1. Cu2WS2Se2, sheet, -1.6% biaxial strain in its plane: HSEsol (remark: doubtful) electron affinity 4.05 eV
2. In6TeS2Se3, sheet: WC (remark: doubtful) electron affinity 4.19 eV